We ran r2SCAN on SrMg2Al [Cmcm] and found that its unscreened plasma frequency is 3.56 eV, its root mean square (RMS) electron velocity on the Fermi surface is 5.32 ×10⁵ m/s, its electrical resistivity times electron MFP is 22.1 ×10⁻¹⁶ Ω m², its lowest plasma frequency ω_p is 2.83 eV, its ħω_p (max) is 4.14 eV and its ρλ along the most favorable axis is 17.8 ×10⁻¹⁶ Ω m². When Ba2Pd3CuSn4 [P-4m2] is calculated with r2SCAN, the unscreened plasma frequency is 4.25 eV, the root mean square (RMS) electron velocity on the Fermi surface is 5.70 ×10⁵ m/s, the electrical resistivity times electron MFP is 16.7 ×10⁻¹⁶ Ω m², the lowest plasma frequency ω_p is 2.96 eV, the ħω_p (max) is 4.76 eV and the ρλ along the most favorable axis is 13.1 ×10⁻¹⁶ Ω m². When NbPd12Sn3 [P4/mmm] is calculated with r2SCAN, the unscreened plasma frequency is 2.18 eV, the root mean square (RMS) electron velocity on the Fermi surface is 4.10 ×10⁵ m/s, the electrical resistivity times electron MFP is 44.6 ×10⁻¹⁶ Ω m², the lowest plasma frequency ω_p is 1.19 eV, the ħω_p (max) is 2.54 eV and the ρλ along the most favorable axis is 33.0 ×10⁻¹⁶ Ω m². When MoAl [P4/nmm] is calculated with r2SCAN, the unscreened plasma frequency is 4.64 eV, the root mean square (RMS) electron velocity on the Fermi surface is 5.40 ×10⁵ m/s, the electrical resistivity times electron MFP is 13.0 ×10⁻¹⁶ Ω m², the lowest plasma frequency ω_p is 3.38 eV, the ħω_p (max) is 5.16 eV and the ρλ along the most favorable axis is 10.8 ×10⁻¹⁶ Ω m². When Ca2YZn4Si4 [Immm] is calculated with r2SCAN, the unscreened plasma frequency is 3.49 eV, the root mean square (RMS) electron velocity on the Fermi surface is 5.28 ×10⁵ m/s, the electrical resistivity times electron MFP is 22.9 ×10⁻¹⁶ Ω m², the lowest plasma frequency ω_p is 2.25 eV, the ħω_p (max) is 3.98 eV and the ρλ along the most favorable axis is 17.0 ×10⁻¹⁶ Ω m². When Pd3Ag4Au4 [Amm2] is calculated with r2SCAN, the unscreened plasma frequency is 5.13 eV, the root mean square (RMS) electron velocity on the Fermi surface is 7.74 ×10⁵ m/s, the electrical resistivity times electron MFP is 15.4 ×10⁻¹⁶ Ω m², the lowest plasma frequency ω_p is 4.44 eV, the ħω_p (max) is 5.44 eV and the ρλ along the most favorable axis is 14.1 ×10⁻¹⁶ Ω m². We ran r2SCAN on BaMg8Ag4 [I4/mmm] and found that its unscreened plasma frequency is 4.76 eV, its root mean square (RMS) electron velocity on the Fermi surface is 5.75 ×10⁵ m/s, its electrical resistivity times electron MFP is 13.8 ×10⁻¹⁶ Ω m², its lowest plasma frequency ω_p is 4.67 eV, its ħω_p (max) is 4.95 eV and its ρλ along the most favorable axis is 12.7 ×10⁻¹⁶ Ω m². When Co2CuSi2 [P4/mbm] is calculated with r2SCAN, the unscreened plasma frequency is 3.49 eV, the root mean square (RMS) electron velocity on the Fermi surface is 4.68 ×10⁵ m/s, the electrical resistivity times electron MFP is 20.0 ×10⁻¹⁶ Ω m², the lowest plasma frequency ω_p is 3.34 eV, the ħω_p (max) is 3.77 eV and the ρλ along the most favorable axis is 16.5 ×10⁻¹⁶ Ω m². We ran r2SCAN+U on hollandite KCr4O8 and found that its unscreened plasma frequency is 0.79 eV, its root mean square (RMS) electron velocity on the Fermi surface is 1.08 ×10⁵ m/s, its electrical resistivity times electron MFP is 92.0 ×10⁻¹⁶ Ω m², its lowest plasma frequency ω_p is 0.63 eV, its ħω_p (max) is 1.04 eV and its ρλ along the most favorable axis is 59.3 ×10⁻¹⁶ Ω m². We ran r2SCAN on Bi2AuO5 [P4/ncc] and found that its unscreened plasma frequency is 1.42 eV, its root mean square (RMS) electron velocity on the Fermi surface is 1.65 ×10⁵ m/s, its electrical resistivity times electron MFP is 44.2 ×10⁻¹⁶ Ω m², its lowest plasma frequency ω_p is 0.64 eV, its ħω_p (max) is 1.68 eV and its ρλ along the most favorable axis is 32.3 ×10⁻¹⁶ Ω m². When SrY2Ga6 [P6/mmm] is calculated with r2SCAN, the unscreened plasma frequency is 3.71 eV, the root mean square (RMS) electron velocity on the Fermi surface is 5.52 ×10⁵ m/s, the electrical resistivity times electron MFP is 21.4 ×10⁻¹⁶ Ω m², the lowest plasma frequency ω_p is 3.70 eV, the ħω_p (max) is 3.72 eV and the ρλ along the most favorable axis is 19.4 ×10⁻¹⁶ Ω m². We ran r2SCAN on HfPtGe [Pnma] and found that its unscreened plasma frequency is 0.94 eV, its root mean square (RMS) electron velocity on the Fermi surface is 3.61 ×10⁵ m/s, its electrical resistivity times electron MFP is 208 ×10⁻¹⁶ Ω m², its lowest plasma frequency ω_p is 0.82 eV, its ħω_p (max) is 1.13 eV and its ρλ along the most favorable axis is 143 ×10⁻¹⁶ Ω m². When Cr2FeB2 [P4/mbm] is calculated with r2SCAN, the unscreened plasma frequency is 2.99 eV, the root mean square (RMS) electron velocity on the Fermi surface is 2.47 ×10⁵ m/s, the electrical resistivity times electron MFP is 14.4 ×10⁻¹⁶ Ω m², the lowest plasma frequency ω_p is 2.83 eV, the ħω_p (max) is 3.06 eV and the ρλ along the most favorable axis is 14.3 ×10⁻¹⁶ Ω m². We ran r2SCAN on Co2PdPtGe2 [P4mm] and found that its unscreened plasma frequency is 1.67 eV, its root mean square (RMS) electron velocity on the Fermi surface is 2.34 ×10⁵ m/s, its electrical resistivity times electron MFP is 47.1 ×10⁻¹⁶ Ω m², its lowest plasma frequency ω_p is 1.52 eV, its ħω_p (max) is 1.73 eV and its ρλ along the most favorable axis is 45.0 ×10⁻¹⁶ Ω m². We ran r2SCAN on Pd15AuIn4 [P4/mmm] and found that its unscreened plasma frequency is 4.09 eV, its root mean square (RMS) electron velocity on the Fermi surface is 3.87 ×10⁵ m/s, its electrical resistivity times electron MFP is 14.0 ×10⁻¹⁶ Ω m², its lowest plasma frequency ω_p is 3.58 eV, its ħω_p (max) is 4.32 eV and its ρλ along the most favorable axis is 12.5 ×10⁻¹⁶ Ω m². When CaPd2GaGe [P4/nmm] is calculated with r2SCAN, the unscreened plasma frequency is 5.51 eV, the root mean square (RMS) electron velocity on the Fermi surface is 6.58 ×10⁵ m/s, the electrical resistivity times electron MFP is 11.0 ×10⁻¹⁶ Ω m², the lowest plasma frequency ω_p is 4.68 eV, the ħω_p (max) is 5.89 eV and the ρλ along the most favorable axis is 9.26 ×10⁻¹⁶ Ω m².